| Formula | Space group | Case | Functional | E_vac − E_VBM [eV] |
|---|---|---|---|---|
| lithium chloride (LiCl) | P4_2/mnm | (100)-oriented surface, film 13.1 angstroms in thickness | LDA | 7.70 |
| (010) ordered Cd0.2Zn0.8S0.4Te0.6 surface | Cm | film 4.2 angstroms in thickness | HSE | 6.21 |
| (110) SrHN surface | Cmcm | film 12.0 angstroms in thickness | HISS | 3.76 |
| vanadium pentoxide (V2O5) | C2/m | freestanding sheet, 2-layer slab | LDA | 8.93 |